r2SCAN predicts that KYPtSn (F-43m) has a density of 8.28 g/cm^3, a decomposition energy (negative if stable) of 406 meV/atom and an E<sub>coh</sub> per atom of 3.95 eV/atom. r2SCAN+D4 gives Br1 Cl8 Sb1 (C2, no. 5) a density of 2.74 g/cm^3. r2SCAN predicts that Cd1 F6 K2 Pd1 (Fm-3m, no. 225) has a density of 4.18 g/cm^3, a decomposition energy (negative if stable) of 40 meV/atom and an E<sub>coh</sub> per atom of 3.59 eV/atom. r2SCAN predicts that I1 Sb1 Se1 (Pnma, no. 62) has a density of 5.03 g/cm^3, a decomposition energy (negative if stable) of 13 meV/atom and an E<sub>coh</sub> per atom of 2.46 eV/atom. Experimentally, I1 Sb1 Se1 (Pnma) has a density of 5.88 g/cm³ (298 K, X-ray). PBE predicts that F3 Pt1 (R-3, no. 148) has a density of 7.19 g/cm^3, a decomposition energy (negative if stable) of 60 meV/atom and an E<sub>coh</sub> per atom of 3.36 eV/atom. r2SCAN predicts that B1 Gd1 Ir1 Ni3 (C222, no. 21) has a density of 11.28 g/cm^3, a decomposition energy (negative if stable) of -12 meV/atom, an E<sub>coh</sub> per atom of 5.73 eV/atom and a DOS at the Fermi level of 0.60 per eV per atom. r2SCAN predicts that Co1 Ir1 Os2 Re4 (Amm2, no. 38) has a density of 20.61 g/cm^3, an E<sub>coh</sub> per atom of 7.39 eV/atom and a DOS at the Fermi level of 0.363 per eV per atom. LAK gives K2 P6 Sr1 (P6/mmm, no. 191) a density of 2.25 g/cm^3 and a decomposition energy (negative if stable) of 15 meV/atom. r2SCAN gives Be1 Ge3 Zr5 (P6<sub>3</sub>/mcm, no. 193) a density of 6.88 g/cm^3, a decomposition energy (negative if stable) of 44 meV/atom, an E<sub>coh</sub> per atom of 5.64 eV/atom and a DOS at the Fermi level of 0.60 per eV per atom. r2SCAN+U+rVV10 gives Cl4 Fe2 O1 (C2/m, no. 12) a density of 2.29 g/cm^3 and a decomposition energy (negative if stable) of 113 meV/atom. r2SCAN gives Mg1 Y1 Zn1 (P-62m, no. 189) a density of 4.37 g/cm^3, an E<sub>coh</sub> per atom of 2.75 eV/atom and a DOS at the Fermi level of 0.71 per eV per atom. r2SCAN+U gives Ni1 O6 W1 Zr1 (P312, no. 149) a density of 6.86 g/cm^3. r2SCAN gives Ba1 Hg1 In1 (Pnma, no. 62) a density of 7.85 g/cm^3, a decomposition energy (negative if stable) of 24 meV/atom, an E<sub>coh</sub> per atom of 2.23 eV/atom and a DOS at the Fermi level of 0.76 per eV per atom. PBE gives Co1 H1 Mn1 (P4/mmm, no. 123) a density of 7.72 g/cm^3, a decomposition energy (negative if stable) of 49 meV/atom, an E<sub>coh</sub> per atom of 3.71 eV/atom and a DOS at the Fermi level of 0.58 per eV per atom. r2SCAN predicts that Al1 P1 Pt5 (P4/mmm, no. 123) has a density of 16.39 g/cm^3, a decomposition energy (negative if stable) of -31 meV/atom, an E<sub>coh</sub> per atom of 5.72 eV/atom and a DOS at the Fermi level of 0.12 per eV per atom. r2SCAN+rVV10 predicts that MgMnSe2 (Pna21) has a density of 3.88 g/cm^3, a decomposition energy (negative if stable) of 28 meV/atom and an E<sub>coh</sub> per atom of 3.84 eV/atom.